[r2SCAN+rVV10] Y₂ZnNiSe₅ (space group #8), spin polarization neglected: formation energy per atom = -1.40 eV per atom
[r2SCAN+U] LuCr2Mo5O12 (space group R3): formation energy per atom = -2.25 eV per atom
[r2SCAN meta-GGA] KBaBi₂MnFe₃O₁₀ (space group #44): formation energy per atom = -1.79 eV per atom
[r2SCAN+rVV10] In₂AlAs₃ (space group #119): formation energy per atom = -0.43 eV per atom